Simulation summary

amorphous HfO2 with 6.7 OH/nm², diethylzinc adsorbed on a full inhibitor layer of aniline (bound by aniline + OH* → C6H6N* + H2O; 4.2 per nm²), slab cell with a surface area of 1.19 nm² / transition-state theory on rev-vdW-DF2//r2SCAN+rVV10 (remark: not checked against measurements; one patch of a glass that a learned potential made; with estimated vibrations) / log10 of the rate constant of molecular desorption in s⁻¹ (150 °C): 12.8
pristine TiN(100), bis(acetylacetonato)dioxomolybdenum adsorbed on a full inhibitor layer of aniline (bound by aniline → C6H6N* + ½ H2; 4.5 per nm²), slab cell with a surface area of 1.78 nm² / transition-state theory on optB88-vdW//r2SCAN+rVV10 (remark: not checked against measurements; its electronic state is in doubt; with estimated vibrations) / log10 of the rate constant of molecular desorption in s⁻¹ (150 °C): 9.6 / log10 of the rate constant of molecular desorption in s⁻¹ (250 °C): 11.4 / log10 of the rate constant of molecular desorption in s⁻¹ (350 °C): 12.5
α-cristobalite SiO2(101) with 4.9 Cl per nm², methoxo(methyl)bis(methylcyclopentadienyl)hafnium adsorbed, 1.63 nm² cell / transition-state theory on rev-vdW-DF2//r2SCAN+rVV10 (remark: not checked against measurements) / log10 of the rate constant of molecular desorption in s⁻¹ (150 °C): 12.7
bare Cu(111), (cyclopentadienyl)tris(dimethylamido)hafnium adsorbed on a full inhibitor layer of butanoic acid (bound by nPrCOOH → C4H7O2* + ½ H2; 6.1 per nm²), 1.48 nm² cell / transition-state theory on optB88-vdW//r2SCAN+rVV10 (remark: not checked against measurements; with estimated vibrations) / log10 of the rate constant of molecular desorption in s⁻¹ (150 °C): 11.5 / log10 of the rate constant of molecular desorption in s⁻¹ (250 °C): 13.0